Calculated properties

fluorinated monoclinic HfO2(001) surface with 7.6 bridging F atoms per nm², surface Hf atom (bonded to 4 O and 2 F, and to F of the adsorbate; 0.9 Å below the adsorbate-free surface's top heavy atom) beside reacted HF (split into F (on Hf) and H (on O)), adsorbate coverage of 0.95 per nm²
functional: PBEsol ΔSCF on r2SCAN+rVV10 geometries
remark: its lab check passed, but had no case like this; one of several forms of this termination; the surface is metastable, as it has a lower form; its calibration, in a metal, may not carry over; other products may be lower; less sure for a transition metal in a compound
core-level Hf 4f7/2 binding energy (from the vacuum level of the adsorbate-free surface, calibrated to one measured line): 22.62 eV

α-quartz SiO2(10-10) with 7.6 vicinal silanols per nm², Hf atom (in Cl3Hf; bonded to 3 Cl, and to 3 O of the surface) of the adsorbed product of the step O-H* + HfCl4 → O-HfCl3* + HCl, coverage 0.76 per nm²
functional: HSE06 ΔSCF on r2SCAN+rVV10 geometries
remark: its lab check passed, but had no case like this; its calibration, in a metal, may not carry over; the product may have lower forms; less sure for a transition metal in a compound
core-level Hf 4f7/2 binding energy (from the vacuum level of the adsorbate-free surface, calibrated to one measured line): 23.26 eV